Simulation summary

- amorphous HfO2 with 6.7 OH per nm², inhibitor layer of bis(dimethylamino)dimethylsilane (bound by SiMe2(NMe2)2 + H* → SiC4H12N* + C2H7N), 1.19 nm² cell: ωB97M-V//r2SCAN+rVV10 (remark: r2SCAN+rVV10 missed its lab check on layers' densities and losses; one patch of a glass that a learned potential made; sensitive to the site; the full layer is bonded otherwise than a lone molecule) incremental reaction energy per molecule from 0.8 to 1.7 molecules per nm² -1.30 eV, incremental reaction energy per molecule from 1.7 to 2.5 molecules per nm² -0.85 eV